Computed values

* ZrV2B2 (I4/mmm, No. 139): r2SCAN colour parameter L* 78, a* (CIELAB colour) -2, b* value 0.00, CIELAB chroma C* 2
* DyCuSi (P63/mmc, No. 194): r2SCAN colour parameter L* 76, a* (CIELAB colour) 6, b* value 22, CIELAB chroma C* 23
* L12 Ni3Pd: r2SCAN colour parameter L* 88, a* (CIELAB colour) 0.00, b* value 2, CIELAB chroma C* 2
* Sc3Ag2Zn9 (Immm, No. 71): r2SCAN colour parameter L* 81, a* (CIELAB colour) 1, b* value 10, CIELAB chroma C* 10